Calculated properties

Q: What does GGA-PBEsol give for WRh (Pmma, no. 51)?
A: The bulk modulus is 322 GPa.

Task: estimate the EAM (force field) result for Co$_3$AgCu$_4$ (P2/m, no. 10).
Answer: bulk modulus 129 GPa

Task: estimate the EAM (force field) result for Ni$_2$AgCu$_2$Al$_5$ (C2/m, no. 12) (remark: doubtful: it relaxed to a cell whose proportions differ from the given one's by over 8%).
Answer: bulk modulus 86 GPa

Task: estimate the GGA-PBEsol result for GaBPAs (Pmm2, no. 25).
Answer: bulk modulus 107 GPa

Task: estimate the PET-OMat-S (machine-learned potential) result for BaPt2P (I41/amd).
Answer: bulk modulus 81 GPa

Q: What does GGA-PBEsol give for Ga$_2$Al$_4$AsP$_5$ (P3m1, no. 156)?
A: The bulk modulus is 84 GPa.

Q: What does MACE-MPA-0 (machine-learned potential) give for Rh$_2$Ga$_2$Ge (P$\bar{3}$m1, no. 164)?
A: The bulk modulus is 142 GPa.

Task: estimate the MACE-MPA-0 (machine-learned potential) result for Zr$_2$Nb$_2$Cr$_6$CoNi (P2/m, no. 10).
Answer: bulk modulus 191 GPa

Q: What does GGA-PBEsol give for YPtMn (Pmma) (remark: not the ground state)?
A: The bulk modulus is 115 GPa.

Task: estimate the MACE-MPA-0 (machine-learned potential) result for RhCo$_2$Cu$_2$Al$_5$ (C2/m, no. 12).
Answer: bulk modulus 135 GPa

Q: What does r²SCAN give for CdHg$_4$Se$_3$Te$_2$ (Cm, no. 8)?
A: The bulk modulus is 45 GPa.

Q: What does SevenNet-l3i5 (machine-learned potential) give for Sr3In2O5Te (P4/mmm)?
A: The bulk modulus is 74 GPa.

Task: estimate the PET-MAD-S 1.6 (machine-learned potential) result for AgBi$_2$F$_8$ (C2/m, no. 12).
Answer: bulk modulus 51 GPa

Task: estimate the MACE-MPA-0 (machine-learned potential) result for Ti2Se3 (P21/m).
Answer: bulk modulus 53 GPa

Task: estimate the SevenNet-l3i5 (machine-learned potential) result for Ba2CdSb2 (Cmc21).
Answer: bulk modulus 22 GPa

Task: estimate the PET-OMat-S (machine-learned potential) result for Co5Ga4Al (P4/mmm).
Answer: bulk modulus 172 GPa